- the reaction RuO4* → RuO3* + O* on Ru(0001) precovered with 5.9 CO per nm², 1.02 nm² cell: optB88-vdW//rev-vdW-DF2 (remark: the same calculation in rev-vdW-DF2 missed its lab check on clean surfaces' barriers; an adsorbed state may be short-lived; it may split as it lands) transition-state energy relative to the adsorbed reactant 0.03 eV
- a free-standing (0001) film of 7 cation layers cut from α (corundum, R-3c) Al2O3, indexed on a 4.8 × 4.8 × 13.0 Å cell, 2×2 cell, bare, doped with 1 Ga for Al per 78 Å² cell, dopants in the outermost cation layer: one-shot HSE06 on r²SCAN+rVV10 orbitals and geometries (remark: the same calculation in r2SCAN+rVV10 missed its lab check) Ga segregation energy relative to the film center, negative when favorable -0.591 eV per Ga
- an SnS-type monolayer of SnSiSeTe (Si and Te above, Sn and Se below), relaxed from a polar start: LDA (remark: not checked against measurements; another form is lower than the polar one) VBM relative to the vacuum level above -4.270 eV, conduction band edge with respect to the vacuum level above the slab -4.002 eV
- cubic Al3 Ga1 P4 (P4̄3m), interstitial magnesium atom, ordered alloy: r2SCAN Q_Bader(Mg), q = +2 1.65 e, Q_Bader(Mg), q = 0 1.62 e
- monolayer boron phosphide on a polar monolayer of CuInP2Se6, 2×2 on 1×1 cells, the polar layer strained to fit, the polar layer's dipole towards boron phosphide, which lies on its side with the Cu: r²SCAN+rVV10 (remark: not checked against measurements) energy per unit area required to separate the layers 15.55 meV/Å², interlayer separation measured between the facing planes of atoms 3.650 Å, step in the planar-averaged electrostatic potential, upper vacuum minus lower 0.457 V, electron transfer from the polar layer to boron phosphide -3.80 ×10¹² cm⁻²
- tetragonal ZrSiO₄ (zirconium silicate) (I4₁/amd), aluminum on the silicon site adjacent to aluminum on the silicon site, charge -1, spin 1/2, about Cs symmetry, nucleus: Si with 4 O at 1.62 to 1.63 Å, 3.55 Å from the atom with the most spin, mean of 2 alike: DD-PBE0 on HSE06 geometries (remark: this charge is never the stable one) spin-up minus spin-down electron count in the atom's Voronoi cell 0.000 electrons
- H-modified Cu(111) (4.6 H nm⁻² added to the bare surface), recoil ejection of Cu from the surface, out-of-plane outward kick to Cu, surface bonds 9 Cu-Cu and 2 Cu-H, 0.91 Å below the highest atom, 0.66 nm² cell, T 0 K: r2SCAN mean length of its Cu-Cu bonds to the surface before the kick 2.55 Å, mean Cu-H bond length between it and the substrate before the kick 1.74 Å, net Bader charge of the kicked copper atom prior to recoil 0.17 e, pre-recoil average Bader net charge of the copper atoms bonded to it 0.04 e, pre-recoil average Bader net charge of the hydrogen atoms bonded to it -0.27 e
- a-In-Ga-O (cation ratio In:Ga = 3:1), O atom (bonded to 4 In; to 3 In without the defect; 2.83 Å from the defect) at an O vacancy (charge 0; the missing O was bonded to 3 In and 1 Ga; nearest metals In at 1.5 Å, In at 2.4 Å, Ga at 2.5 Å, In at 2.6 Å and In at 2.8 Å): LAK on r²SCAN geometries (remark: such values missed their lab check; a learned potential made the glass; it may ionize in a larger cell; includes a lasting rearrangement of the glass) ¹⁷O quadrupolar coupling constant C_Q 2.33 MHz
- B-Nb2O5 (C2/c), La on Nb's site: DD-RSH-CAM (remark: less sure for a partly filled d or f shell; a charge may not be stable) double donor level (2+/1+) above Ev 1.90 eV, double donor level (2+/1+) below Ec 2.91 eV, donor level (1+/0) above Ev 2.09 eV, donor ionization energy (1+/0) 2.73 eV
- bare Rh(111), surface Rh atom (bonded to H and 9 Rh; level with the adsorbate-free surface's top heavy atom; one of 6 alike) beside reacted SiH3(NEt2) (split into C4H10NSi (on Rh) and 3 × H (on Rh)), coverage 1.01 per nm²: r²SCAN+rVV10 (remark: other products may be lower) internuclear distance of the rhodium-hydrogen bond 1.86 Å, smallest bonded Rh–Rh distance 2.61 Å, longest Rh–Rh bond 2.74 Å
- tetragonal Ta₂Si (ditantalum silicide) (I4/mcm): RPBE on rescaled r²SCAN geometries (remark: not checked against measurements) ballistic conductance per cross-sectional area of the bulk crystal for [11̄1̄] transport at 300 K 0.443 ×10¹⁵ S/m²
- tetragonal NbAs (niobium arsenide) (I4₁md), substrate-free layer, 1.13 nm thick, parallel to the (112) plane, thickness: 10 atomic layers, non-equivalent faces, top termination: Nb, top-side adsorbate: H (ordered, 3.2 atoms/nm²), T = 300 K, J ∥ [11̄0], projection: atomic spheres: r2SCAN (remark: magnetic here, unlike the bulk, perhaps spuriously; functionals differ widely on its moments; very sensitive to the Fermi level) fraction of the ballistic conductance carried by layer 6 from the top (As) 1.2 %, fraction of the ballistic conductance carried by layer 7 from the top (Nb) 16.4 %, fraction of the ballistic conductance carried by layer 8 from the top (As) 1.7 %, fraction of the ballistic conductance carried by layer 9 from the top (Nb) 24.0 %, fraction of the ballistic conductance carried by layer 10 from the top (As) 1.8 %